crystal  space group  case  functional  result
Ti2NbC2  C2/c  (10-1) surface, ending in Ti2NbC2 over Ti2NbC2  r2SCAN  Δz of surface C (positive away from the slab center) 0.04 Å; Δz of surface Nb (positive away from the slab center) -0.07 Å
Zn3Se2S  Cc  S monovacancy, in the growth that favours it most  r2SCAN with HSE06 band edges  formation energy for E_F in the middle of the band gap 2.08 eV
BP0.369As0.631  F-43m  random solid solution  HSE06  calculated E_gap 1.86 eV
CaMn3Cl8  R-3m  -  r2SCAN+U+rVV10  E_f -1.89 eV atom⁻¹